Computed values

Compound; Space group; System; Theory; Calculated bandgap energy [eV]
K4NiSb2S8; P-1, #2; on the lattice of K4NiP2S8; HSE06 hybrid DFT; 2.8
cadmium scandium oxide CdSc3O; Pm-3m, #221; -; r²SCAN+rVV10; 0.0